Crystal, Space group, Functional, Remark, net magnetic moment μ [Bohr magnetons per atom]
CoMg3O4, Pm-3m, r²SCAN, -, 0.00
CoCsP, P4/nmm, r2SCAN+rVV10, the magnetic order is undecided, 0.12
AlNaK2H5, Cm, r²SCAN, -, 0.00
LuScCl3, C2/m, HSEsol, -, 0.00